At the HSE06 level, the (010) face of IrSiTe in P2_1/c (thickness t = 12.5 Å) shows an ionization energy of 5.3 eV.

At the r²SCAN level, the (100) surface of InAl2AsSb2 in Imm2 (10.8 Å film) shows an ionization energy of 5.2 eV.

According to HISS, a sheet of ZnBr2 has an ionization energy of 8.3 eV.

At the r2SCAN+rVV10 level, the (100) face of NiK3O2 in P4_2/mnm (thickness t = 9.0 Å) shows an ionization energy of 1.9 eV.